Crystal  Symmetry  Case  lab value  Functional  Remark  Result
Mo2SeS3  -  atomically thin sheet, +1.6% equibiaxial in-plane strain  -  PBEsol  -  conduction band minimum below the vacuum level 4.5 eV
Ga2AlBSb4  Pm  -  -  MACE-MPA-0 (machine-learned potential)  -  enthalpy of formation 0.1 eV/atom
Ga2SeS  P-6m2  biaxial ε_∥ = -3.6%, (0001) plane  -  rev-vdW-DF2  -  average volume per atom 22 Å³ per atom
SnGeS4  -  atomically thin sheet, +2% in-plane uniaxial strain perpendicular to the shortest lattice vector  -  MS2  -  conduction band minimum below the vacuum level 5.6 eV
CsKF2  P4/mmm  lattice parameters set to CsRbF2 values  -  PBE+D3  -  frequency of the lowest Γ-point optical mode (negative values denote imaginary frequencies) 28.12 cm-1
rock-salt PbTe  Fm-3m  -  bulk modulus 41.3 GPa (cubic, from single-crystal elastic constants)  PET-OMAD-S (machine-learned potential)  -  B_0 39 GPa
LiReSbBi  I4/mmm  -  -  PBEsol  doubtful  highest spin moment of any atom 0.147 μB
ZrPdS4  P2/m  -  -  vdW-DF-C09  -  Voigt–Reuss–Hill shear modulus 27.86 GPa; E_Hill 70.21 GPa; Hill-averaged Poisson ratio 0.260